DFT results

When SnInAgTi [Pmmm, orthorhombic] is calculated with DFT (PBEsol), the bulk modulus is 98 GPa.
We ran DFT (PBEsol) on RuV7 [Im-3m, cubic] and found that its bulk modulus is 220 GPa.
When NbRb3O4 [I4/mmm, tetragonal] is calculated with MACE-MPA-0 (machine-learned potential), the bulk modulus is 67 GPa.
We ran MACE-MPA-0 (machine-learned potential) on CrV3Zr2 [R-3m, rhombohedral] (remark: doubtful: it relaxed to a cell whose proportions differ from the given one's by over 8%) and found that its bulk modulus is 135 GPa.
We ran DFT (PBEsol) on TlRbTeSe4 [Cm, monoclinic] and found that its bulk modulus is 23 GPa.
We ran DFT (PBEsol) on RbKTl2Cl4 [P2/m] and found that its bulk modulus is 20 GPa.
When ZnPd6Mo [P4/mmm, tetragonal] is calculated with HSE06 hybrid DFT, the bulk modulus is 188 GPa.
When TiNb2CN2 [I4mm] is calculated with DFT (PBEsol), the bulk modulus is 311 GPa.
When Ti3Nb2HfN6 [P312, trigonal] is calculated with DFT (PBEsol), the bulk modulus is 288 GPa.
When ZnNb2Ta3 [P4/mmm, tetragonal] is calculated with DFT (PBEsol), the bulk modulus is 187 GPa.
We ran PET-OMat-S (machine-learned potential) on Ru2FeYLa2Si6 [C2, monoclinic] and found that its bulk modulus is 114 GPa.
We ran rVV10 on Hf2Se4I3Br [P1, triclinic] and found that its bulk modulus is 22 GPa.
We ran DFT-LDA on Ba2MgSeO6 [Fm-3m] and found that its bulk modulus is 141 GPa.
When In3Zn3La3Eu2Ca [Imm2, orthorhombic] is calculated with PET-OMat-S (machine-learned potential), the bulk modulus is 38 GPa.
We ran DFT (PBEsol) on MnAuCuGeSe4 [I-4, tetragonal] and found that its bulk modulus is 64 GPa.
We ran PET-OMat-S (machine-learned potential) on PbTl2HgBr4 [C2/m, monoclinic] and found that its bulk modulus is 10 GPa.
When Sr2H2BrI [P4mm, tetragonal] is calculated with PBEsol+D3(BJ), the bulk modulus is 40 GPa.
We ran MACE-MPA-0 (machine-learned potential) on ThLi2K2O4 [C2/m, monoclinic] and found that its bulk modulus is 45 GPa.
When Mo3NbSe2Te6 [P3m1, trigonal] is calculated with rVV10, the bulk modulus is 41 GPa.
When BiYO2S [P3m1, trigonal] is calculated with PET-OMAD-S (machine-learned potential), the bulk modulus is 111 GPa.
We ran HSE06 hybrid DFT on Rh7Ir [Fm-3m, cubic] and found that its bulk modulus is 308 GPa.
When Cd3MgS2Te2 [P3m1, trigonal] is calculated with MACE-MPA-0 (machine-learned potential), the bulk modulus is 40 GPa.
We ran PET-OMAD-S (machine-learned potential) on Mg5Sc3 [I4/mmm] and found that its bulk modulus is 44 GPa.
We ran HSE06 hybrid DFT on Sc2BiSe [R-3m] and found that its bulk modulus is 75 GPa.
When AlRh2Ti [P4/mmm, tetragonal] is calculated with PET-MAD-S 1.6 (machine-learned potential) (remark: doubtful: it relaxed to a cell whose proportions differ from the given one's by over 8%), the bulk modulus is 169 GPa.
We ran HSE06 hybrid DFT on Cu7Ge [Fm-3m] and found that its bulk modulus is 128 GPa.
When Ga4S4TeSe [Imm2] is calculated with DFT-LDA, the bulk modulus is 32 GPa.
We ran DFT (PBEsol) on Bi4Al3In [Cm, monoclinic] and found that its bulk modulus is 41 GPa.
When AuRb2Cl [R-3m, rhombohedral] is calculated with SevenNet-0+D3(BJ) (machine-learned potential) (remark: doubtful: it relaxed to a cell whose proportions differ from the given one's by over 8%), the bulk modulus is 18 GPa.
When ZnGaHf [Imma, orthorhombic] is calculated with DFT (PBEsol), the bulk modulus is 129 GPa.
We ran DFT (PBEsol) on AlB3SbAs3 [Pm] and found that its bulk modulus is 106 GPa.
When NiNbAl2 [P4/mmm] is calculated with DFT (PBEsol), the bulk modulus is 160 GPa.